We ran r2SCAN on MgHgSi2P4 (I-4) and found that its largest squared electromechanical coupling factor for thickness-shear vibration is 0.7 %, its maximum effective transverse piezoelectric coefficient e_31,f is 0.23 C m⁻² and its highest figure of merit for piezoelectric energy harvesting is 0.5 GPa.